With r2SCAN+rVV10, we obtain for the reaction OH* + HCOOH → O2CH* + H2O (surface group's replacement) on amorphous InGaZnO$_{4}$ surface with 6.9 OH groups per square nanometer (cell area 1.16 nm²) (remark: one patch of a glass that a learned potential made) a final length of the Ga-O bond formed in the reaction of 1.87 angstrom.
Calculations on a substitutional yttrium impurity at the indium site (Y$_\text{In}$) in bixbyite In$_{2}$O$_{3}$ in Ia$\bar{3}$ (at the In site with 6 O neighbors (average distance 2.19 Å), spin moment 1 μB in the +1 charge state and 0 μB in the 0 charge state) with HSE06 hybrid DFT (remark: the host also self-traps holes; from an extrapolated curve; such barriers missed their lab check, and real ones can be far lower) yield a classical hole capture barrier at charge 0 from the configuration coordinate diagram of 0.15 eV and a nonradiative hole capture barrier in the Marcus approximation, charge state 0 before capture of 0.19 eV.
Calculations on one impact of a neutral 50 eV Ar atom on Si(100)-(2×1), with one H on each dimer atom (incident at 75° from the normal, on a line that passes 1.61 Å from H 1.4 Å above the top and 0.75 Å from H 1.4 Å above the top, slab at 0 K, at the moment of the greatest force on the projectile) with r2SCAN molecular dynamics (remark: one trajectory, not a mean) yield a F$_{net}$ on the projectile of 8.7 eV/Å, a projectile–nearest H distance of 1.93 angstrom, a depth of the projectile relative to the highest host atom (positive below, negative above) of -1.82 angstrom and an E$_{kin}$ of the projectile of 36.65 eV.
With r2SCAN meta-GGA, we obtain for Cl_i in amorphous Ga$_{2}$O$_{3}$ (charge -1, as a chloride ion, with Cl bonded to Ga at 2.63 Å) (remark: a learned potential made the glass) a largest harmonic vibrational wavenumber with only the defect atoms free to move of 228 cm^-1 and a net charge on that Cl (Bader partitioning) of -0.72 e.
Calculations on the hydrogen-oxygen pair (H$_\text{i}$–O$_\text{i}$) in o-HfO$_{2}$ in Pca2$_{1}$ (charge -3, C1 symmetry, local vibrational mode: the 3rd highest of 4) with r2SCAN meta-GGA yield a KE(defect H)/KE(mode) of 0.87, a KE(defect O)/KE(mode) of 0.04 and a mode kinetic energy fraction on O at 2.10 Å from the defect's H of 0.02.
With rev-vdW-DF2, we obtain for an ordered monolayer of the carboxylic acid C12H22O2 (R-COOH → RCOO* + ½ H2, R = undec-10-enyl) on bare Pt(111) (5 molecules per nm², 1 per cell) (remark: this kind of calculation missed its lab check; such changes were mostly too negative) a ΔΦ of -1.81 eV.
Calculations on Ga on Al's site next to Y on Al's site in wurtzite AlN in P63mc (charge 0, atom: N with 2 Al at 1.86 Å, 1 Ga at 1.93 Å and 1 Y at 2.19 Å, 1.9 Å from the defect) with r2SCAN ΔSCF (remark: such values missed their lab check) yield a N 1s core-electron binding energy shift (ΔCEBE) relative to the pristine lattice of -0.37 eV, an initial-state N 1s binding-energy shift with respect to the pristine crystal of -0.11 eV and a screening contribution to the N 1s binding-energy shift with respect to the pristine crystal of -0.26 eV.
Calculations on CH$_{2}$CH$_{2}$OH on the (0001) face of ruthenium precovered by 1,3-cyclohexadiene at 1.9 per nm² (1.59 nm² cell, chd: 1,3-cyclohexadiene) with rev-vdW-DF2 yield a q$_{Bader}$(ads) of -0.31 e, a change in work function due to adsorption of 0.07 eV and a maximum harmonic vibrational wavenumber of the adsorbate of 3377 cm^-1.
Calculations on Mg-Ge co-doped wurtzite GaN with 25% Mg and 25% Ge on the cation sites (unstressed, one Ga$_{24}$Mg$_{12}$Ge$_{12}$N$_{48}$ SQS, uniform polarity inversion across the flat-layer hexagonal state) with DFT-LDA (remark: the same calculation in r2SCAN+rVV10 missed its lab check; real films switch at far lower fields) yield an intrinsic E$_{c}$ from the steepest slope of the path (forward) of 37.7 MV/cm and an E$_{c}$ (intrinsic, max. path slope, backward) of 36.1 MV/cm.
Calculations on layered hexagonal (held flat) AlN with Y on 8.33% of the cation sites (clamped to the wurtzite phase's (0001) plane at -1% biaxial strain, one quasi-random Al44Y4N48 cell) with r2SCAN+rVV10 (remark: not checked against measurements) yield a film energy relative to the wurtzite-type film of 484.7 meV per formula unit.
Calculations on SiI$_{3}$OCH(CH$_{3}$)$_{2}$ adsorbed on the Si/Ti-terminated Ti$_{5}$Si$_{3}$(0001) surface with rev-vdW-DF2 (remark: the program warned about an electronic state; an adsorbate has partly split) yield a shortest interfacial O–Ti bond, adsorbate O to surface Ti of 2.17 angstrom, a d$_{min}$(Si_ads-Si_surf) of 2.65 angstrom, a shortest interfacial Si–Ti bond, adsorbate Si to surface Ti of 2.74 angstrom, a shortest interfacial I–Ti bond, adsorbate I to surface Ti of 2.74 angstrom, a shortest interfacial I–Si bond, adsorbate I to surface Si of 3.06 angstrom and an intra-adsorbate C–C bond length of 1.51 angstrom.
Calculations on adsorbed CF$_{2}$ on clean NiO(100) (0.73 intact molecules per nm²) with HSE06-D3//r2SCAN+rVV10 (remark: not checked against measurements; no Hubbard U) yield a binding energy to the surface (negative if bound) of -1.64 eV.
With ωB97M(2) with measured sublimation enthalpies, we obtain for the reaction Ir(acac)3(g) + 9 H2O(g) → Ir(s) + 15 CO(g) + 39/2 H2(g) (acac: acetylacetonate) (remark: the same calculation in ωB97M-V missed its lab check) a reaction enthalpy at 298 K of 17.18 eV.
With rev-vdW-DF2//r2SCAN+rVV10, we obtain for the reaction La* + 3 F* + 2 H2O(g) → La vacancy + LaF(OH)2(g) + 2 HF(g) at a top La atom (originally bonded to 9 F) on (0001) LaF$_{3}$ surface (1.33 nm² supercell) (remark: r2SCAN+rVV10 missed its lab check on which materials etch) a total reaction energy per atom removed of 6.71 eV.
Calculations on interstitial Na in amorphous NbN (geometry-optimized from the largest cavities, site average) with r2SCAN meta-GGA (remark: not checked against measurements; a learned potential made the glass; an estimate, as the glass settled further at some sites; the glass settled further at some sites) yield a solution energy relative to bulk Na of 0.99 eV.
With r2SCAN+rVV10, we obtain for the reaction Al-O + H2S → Al-SH + H-O of one molecule with one Al-O bond in amorphous phase of LaAlO$_{3}$ (one representative site: d(Al–O) = 1.72 Å, attacked Al neighbors 4 O, leaving O neighbors 1 Al + 2 La, ∠Al–O–X = 127°, 127° from this bond) (remark: this method missed its lab check on reaction energies; a learned potential made the glass; other bonds change too; the search is unsure in glasses with a metal; the molecule falls apart with no barrier; the attacked bond doesn't fully break; includes a lasting rearrangement of the glass) a Δ$_{r}$E relative to the infinitely separated molecule and glass, negative if exoergic of 1.27 eV.
Calculations on a platinum interstitial defect (Pt$_\text{i}$) in 3C-GaP with DD-RSH-CAM (remark: a lower state may be missing; spin-orbit coupling matters here, and is left out; less sure for a partly filled d or f shell; a charge may not be stable; this method missed its lab check) yield a (+2/+1) level relative to the valence band maximum of 0.09 eV and a (+2/+1) level's depth below the conduction band minimum of 2.23 eV.
Calculations on reacted SO2 (split into 2 × O (on Si and Ti) and S (on Si and Ti)) on bare (001) surface of C54-TiSi$_{2}$ (at a coverage of 0.64/nm²) with r2SCAN on r2SCAN+rVV10 geometries (remark: the thin slab distorts; the surface is metastable, as it has a lower form; other products may be lower) yield a work function (WF) of the surface with the adsorbed species of 4.19 eV.
With r2SCAN+rVV10//rev-vdW-DF2, we obtain for the reaction HCOOH* → HCOO* + H* on Mo(110) precovered with 3.6 PF3 per nm² (1.12 nm² cell) (remark: the same calculation in rev-vdW-DF2 missed its lab check on clean surfaces' barriers) an activation energy (E$_{a}$) relative to the adsorbed reactant state of 0.79 eV, an E$_{a}$ of the reverse step, with the products adsorbed apart as the reference of 1.91 eV and a change in transition-state energy from the clean surface, with both energies relative to the gas of 0.02 eV.
With r2SCAN+rVV10, we obtain for a shorted capacitor of tetragonal (P4mm) PbTiO3 (001) between Ru-ended RuAl(001) electrodes (16 cation planes thick, ending in TiO2 below and PbO above, CsCl-type RuAl strained to fit the film, abrupt single-domain model, polarized away from the top interface) (remark: not checked against measurements) a bulk ⟨Δz⟩ (mean out-of-plane polar cation–anion offset) of 0.41 angstrom.
With r2SCAN meta-GGA, we obtain for an O atom (bonded to 3 Ga; 2.81 Å from the defect) at an O vacancy holding one H (charge +1; as H on metal; the missing O was bonded to 3 Ga; nearest metals Ga at 1.7 Å, Ga at 2.1 Å, Ga at 2.2 Å, Ga at 3.4 Å and Ga at 3.6 Å) in amorphous InGaO_x (In/Ga = 1/5) (remark: such values missed their lab check; a learned potential made the glass; the structure isn't a minimum in HSE06) a ¹⁷O quadrupole coupling constant (C_Q) of 6.95 MHz and a η$_{Q}$ of 0.11.
Calculations on nickel impurity atoms dissolved in titanium silicide (TiSi) in Pnma (rich limits from the elemental reference phases or the onset of spontaneous vacancy formation, neglecting secondary compound phases) with PBEsol on r2SCAN geometries (remark: the same calculation in r2SCAN missed its lab check) yield an equilibrium activation energy for diffusion by the Ti vacancy mechanism, relative to its most stable site (Ti-rich limit) of 9.33 eV and an equilibrium activation energy Q for diffusion via Ti vacancies in the Si-rich limit, measured from its lowest-energy site of 4.60 eV.
Calculations on bare SrO-terminated tetragonal SrTiO$_{3}$(001) after adsorption of 9.9 HBr per nm² (1.21 nm² supercell) with r2SCAN+rVV10 (remark: a lower structure may exist; a rebuilt layer, which a real surface needn't reach; from a provisional projection) yield an avg. ICOHP (Sr–O back bonds, intact), before modification, surface Sr binding 3 added Br of -0.69 eV and an average Sr-O back-bond ICOHP after surface modification (unbroken bonds, surface Sr with 3 added Br) of -0.65 eV.
With ωB97M-V/SMD//B3LYP-D4, we obtain for the aqueous cleavage of the Ge-Si bond of GeH(OH)2-SiH3 (a cluster model of SiGe) by HF2⁻ with NH4⁺ (3 further explicit waters, etchant at 1 mol/L, its parts already together, associative path) (remark: this method missed its lab check; ωB97M-V's barriers for Ge and SiGe are far above those from measured etch rates) a contribution of the gas-phase electronic energy to Δ‡G at T = 25 °C of 81.5 kJ/mol, a continuum solvation correction ΔΔG_solv to the free-energy barrier at 25 °C of 6.9 kJ/mol, a zero-point energy contribution to the Gibbs free energy of activation at 25 °C of 7.0 kJ/mol, a thermal enthalpy correction to ΔG‡ (excluding ZPE) at 25 °C of -2.8 kJ/mol and an entropy term (-TΔS) of the free energy barrier at 25 °C of 58.0 kJ/mol.